First-principles data

Q: What does r2SCAN meta-GGA give for a neutral platinum-site vacancy (V_Pt) in AsLaPt (P6_3/mmc, no. 194) (24 atoms/cell)?
A: The density of states within about 0.4 eV of the Fermi level is 0.314 states/eV per atom.

Q: What does r2SCAN meta-GGA give for a manganese dopant on a copper site (Mn_Cu) (site 2 of 3) in Co6Cu3Ni (P3m1, no. 156) (8.33% Mn doping)?
A: The density of states within about 0.4 eV of the Fermi level is 0.719 states/eV per atom, the spin polarisation near the Fermi level is -62.27 %, the net spin moment of the cell is 48.48 μB and the largest spin moment on one atom is 3.535 μB.

Q: What does r2SCAN meta-GGA give for a neutral Cu vacancy in LaPtCu4 (F-43m) (24-atom cell)?
A: The density of states within about 0.4 eV of the Fermi level is 0.435 states/eV per atom.

Task: estimate the mBEEF result for a neutral Ru-on-Al antisite in RuRhAlSi (F-43m) (32-atom cell).
Answer: density of states within about 0.4 eV of the Fermi level 0.410 states/eV per atom

Task: estimate the DFT (PBEsol) result for MoTi2 (I4/mmm, no. 139).
Answer: density of states within about 0.4 eV of the Fermi level 1.502 states/eV per atom

Task: estimate the HSE12s result for a lutetium dopant on a lanthanum site (Lu_La) (12-fold site) in Cu3La3Pd (C2, no. 5) (1 out of 15).
Answer: density of states within about 0.4 eV of the Fermi level 0.683 states/eV per atom

Task: estimate the DFT (PBEsol) result for a tungsten dopant on a vanadium site (W_V) in B2 RuV (Pm-3m, no. 221) (1 out of 16).
Answer: density of states within about 0.4 eV of the Fermi level 1.373 states/eV per atom

Task: estimate the HSE06 hybrid DFT result for a neutral zinc-site vacancy (V_Zn) (next to 4 Cu, 2 Rh and 6 Zn) in Cu2RhZn5 (C2/m, no. 12) (32 atoms/cell).
Answer: density of states within about 0.4 eV of the Fermi level 0.227 states/eV per atom